DFT results

Crystal; Symmetry; Case; Functional; Result; observed
K2 Pb1 S1 Te1; P2_1/m; -; r2SCAN meta-GGA; me* 0.39 m_e; -
calcium tungstate (CaWO4); P2/c; +1.6% biaxial strain in the (100) plane; HSE06+BSE; "binding energy of the first direct exciton 1.351 eV; energy of the first bright exciton 3.681 eV; refractive index n at 589 nm with electron-hole interaction 2.114"; unstrained CaWO4 (scheelite, I41/a): refractive index = 1.92 (at 589 nm, mean index)